DFT results

compound & symmetry & theory & remark & result \\
\hline
La2YLuO4Te2 & Amm2 & DFT-PBEsol & - & mean high-frequency relative permittivity 7.364; directionally averaged long-wavelength refractive index 2.714 \\
rhombohedral K4ZnAs2 & R-3m, No. 166 & DFT-PBEsol & doubtful & mean high-frequency relative permittivity 5.112; directionally averaged long-wavelength refractive index 2.261 \\
LuRa$_{2}$SbO$_{6}$ & Fm$\bar{3}$m & SOGGA & - & mean high-frequency relative permittivity 4.488; directionally averaged long-wavelength refractive index 2.119; refractive index difference n$_{e}$ − n$_{o}$ 0.000 \\
Cu$_{2}$MgSiSe$_{4}$ & I$\bar{4}$2m & DFT-PBEsol & doubtful & mean high-frequency relative permittivity 8.648; directionally averaged long-wavelength refractive index 2.941 \\
Be$_{2}$Ge$_{2}$PAs$_{3}$ & C2 & DFT (LDA) & doubtful & mean high-frequency relative permittivity 12.28; directionally averaged long-wavelength refractive index 3.504 \\
Ca$_{2}$GeO$_{4}$ (calcium orthogermanate) & Fddd & DFT-PBEsol & - & mean high-frequency relative permittivity 3.369; directionally averaged long-wavelength refractive index 1.835 \\
RbZn2BO3Cl2 & R32 & r2SCAN+D3(BJ) & - & mean high-frequency relative permittivity 2.410; directionally averaged long-wavelength refractive index 1.552 \\
SrB$_{2}$C$_{2}$ & I4/mcm & GAM & doubtful & mean high-frequency relative permittivity 12.18; directionally averaged long-wavelength refractive index 3.490 \\